Simulation summary

Measurements on unstrained BaO (Fm-3m) find a band gap of 4.2 eV (single crystal). HSE06 predicts that rock-salt BaO in Fm-3m (+3% shear strain between [001] and [110]) has a calculated band gap of 3.33 eV.